DFT results

- tetragonal IrZn₈ in I4/mmm: r²SCAN width of hyperbolic range 0.00 eV, mean interband ε2 from 800 to 2500 nm 40
- YZr2As3 in Immm: r²SCAN unscreened plasma energy of free electrons 4.86 eV, least unscreened plasma energy over polarisations 4.35 eV, lowest plasmon 17.70 eV, sunlight absorbed by an opaque piece 52 %, daylight through a 10 nm film 43 %, width of hyperbolic range 0.00 eV
- orthorhombic V₂Rh₃Pd in Cmmm: r²SCAN mean Bader basin volume (V) 9.6 Å³, mean Bader basin volume (Rh) 16.0 Å³, mean Bader basin volume (Pd) 14.9 Å³
- MgPd3Pt2 in P21/m: r²SCAN volume 15.1 Å³/atom